stannite-type Cu2CdGeTe4, uniaxially strained by +1.6% along [001]
functional: AM05
volume: 28.4 Å³/atom

tetragonal KLiMgS2 [I-4m2, tetragonal]
functional: PBEsol
elastic constant C13: 11.92 GPa
elastic constant C33: 45.96 GPa
elastic constant C44: 3.46 GPa
Poisson's ratio from the Hill-averaged bulk and shear moduli: 0.316

antiperovskite Mg3NAs [Pm-3m], at 5 GPa
functional: PBEsol0
volume: 13.9 Å³/atom

monoclinic RbNaAg2Se2Te4 [C2, monoclinic]
functional: PET-OMat-S (machine-learned potential)
ω_max(Γ) of the simulation cell: 170.7 cm-1

tetragonal GaAl2P3 [I-4m2, tetragonal], ε_biax = +2% in the (001) plane
functional: MS-B86bl
volume: 21.2 Å³/atom

Nb5Pd [Cmmm], -1% biaxial strain in the (010) plane
functional: LDA
calculated energy band gap: 0.00 eV

rhombohedral Sr2SCl2 [R-3m, rhombohedral]
functional: vdW-DF-cx
volume: 29.7 Å³/atom

tetragonal CdZn4SSe4 [I-4m2, tetragonal]
functional: HSE06
lowest Γ-point phonon frequency excluding acoustic modes (imaginary reported as negative): 43.61 cm-1

trigonal TaReS3Te [P3m1, trigonal]
functional: SCAN+rVV10
volume: 19.5 Å³/atom

tetragonal SrScSb [P4/nmm, tetragonal]
functional: HSEsol
electronic density of states near the Fermi level (within about 0.2 eV): 0.568 states/eV per atom

trigonal CsZnBiBr6 [P312, trigonal]
functional: SOGGA
bulk modulus: 14 GPa

hexagonal ordered Si0.5Ge0.5 [P-6m2, hexagonal]
functional: CAM-B3LYP
calculated direct gap Eg,dir: 3.752 eV

tetragonal VTl2F4 [I4/mmm, tetragonal], ε_biax = +1.6% in the (001) plane
functional: PBEsol
lowest Γ-point phonon frequency excluding acoustic modes (imaginary reported as negative): 30.76 cm-1

monoclinic Ca2HfZrP4 [P2/m, monoclinic]
functional: LDA
remark: doubtful: it includes the strain energy of another functional's geometry
formation energy from the elements: -1.33 eV atom⁻¹

monoclinic Cs4Sn4Br5Cl7 [Pm, monoclinic]
functional: HSE06
remark: doubtful: the cell and its end members may not have kept one structure
ΔE_mix vs. Pnma CsSnBr3 and Pnma CsSnCl3: 4.166 meV atom⁻¹

SrHfAu2 [P4/mmm], on the lattice of SrHfPd2
functional: LDA
lowest Γ-point phonon frequency excluding acoustic modes (imaginary reported as negative): 85.55 cm-1

zinc-blende ZnSe [F-43m], +3% uniaxial strain along [111], other dimensions held
functional: HSE06
calculated energy band gap: 2.23 eV
experiment: unstrained ZnSe (F-43m): band gap = 2.8 eV (0 K)

rhombohedral ordered In0.5Al0.5Se [R3m, rhombohedral]
functional: PET-OMAD-S (machine-learned potential)
elastic constant C44: 23.05 GPa
Poisson's ratio from the Hill-averaged bulk and shear moduli: 0.281
longitudinal acoustic velocity (polycrystalline average): 3.887 km/s
shear sound speed (polycrystalline): 2.146 km/s
Debye temperature (elastic): 252.1 K

tetragonal ordered Sn0.5Ge0.5S2 [P-42c, tetragonal]
functional: PBEsol
remark: doubtful
lattice parameter along the a axis: 5.630 Å

GeSe2 [I-42d]
functional: HSE06
calculated energy band gap: 2.59 eV
experiment: GeSe2 (amorphous): optical gap = 2.18 eV (298 K, Tauc gap)

orthorhombic Ta3NbW2Ag2 [Pmm2, orthorhombic], using the Ta3NbW2Ru2 cell parameters
functional: r²SCAN
electronic density of states near the Fermi level (within about 0.2 eV): 0.801 states/eV per atom

monoclinic Pd7PtB4 [Cm, monoclinic]
functional: MACE-MPA-0 (machine-learned potential)
polycrystalline shear modulus in the Voigt-Reuss-Hill approximation: 49.23 GPa
Hill Young's modulus EH: 135.9 GPa
ω_max(Γ) of the simulation cell: 612.1 cm-1
ΔE_mix vs. Pnnm Pd2B and Pnnm Pt2B: -12.99 meV atom⁻¹
Poisson's ratio from the Hill-averaged bulk and shear moduli: 0.380
longitudinal acoustic velocity (polycrystalline average): 4.962 km/s

Mg2Cd3Se3Te2 [R3m], -1.2% uniaxial strain along [0001]
functional: HSE06
lowest Γ-point phonon frequency excluding acoustic modes (imaginary reported as negative): 23.95 cm-1

trigonal SrLaNi2Sb2 [P-3m1, trigonal]
functional: PBEsol
remark: without LO-TO splitting
highest optical phonon frequency at Γ: 226 cm-1